First-principles data

Compound; Symmetry; System; Functional; Result
A15 V3Sn; Pm-3n, #223; substitutional Ti on the vanadium site (Ti_V), substitution level 1/24; HSE06; density of states N(E) averaged over approximately E_F ± 0.4 eV 0.879 states/eV per atom
Cd2HgS2Se; I-4m2, #119; substitutional Br on the S site (BrS), substitution level 1/10; HSE06; "calculated largest gap near E_F 1.166 eV; calculated energy separation between the highest filled and lowest empty states 0.000 eV"
Mn5Si3-type Zr5Si3; P63/mcm, #193; substitutional Nb on the Zr site (NbZr) (8-fold site), substitution level 1/20; r2SCAN; "unit cell dimension a 7.975 Å; lattice constant c 5.552 Å; ⟨d⟩ from the doped site to its 8 NNs 2.777 Å; volume change per atom -0.871 %"
tungsten ditelluride; P-6m2, #187; two-dimensional crystal, 2L; TASK; directionally averaged hole effective mass (harmonic mean) 0.368 m_e